Computed values

ordered Ga1.5Al0.5O3 (R-3)
functional: r2SCAN+rVV10
modulus of rigidity: 117 GPa
Young modulus: 302 GPa

Zr2Be2Pb (P4/mbm)
functional: r²SCAN
modulus of rigidity: 79 GPa
Young modulus: 193 GPa

BaIn2O4 (P2_1/c)
functional: r²SCAN
modulus of rigidity: 47 GPa
Young modulus: 126 GPa

Ti5VC3 (C2/m)
functional: r²SCAN
modulus of rigidity: 92 GPa
Young modulus: 230 GPa

Sr16Ni15PdO48 (Cm)
functional: r2SCAN+U
modulus of rigidity: 50 GPa
Young modulus: 128 GPa

CoIr5 (Cmmm)
functional: r²SCAN
modulus of rigidity: 204 GPa
Young modulus: 510 GPa

L12 TaIr3 (Pm-3m)
functional: r²SCAN
modulus of rigidity: 230 GPa
Young modulus: 566 GPa

Ti2Al4C5 (R-3m)
functional: r²SCAN
modulus of rigidity: 132 GPa
Young modulus: 324 GPa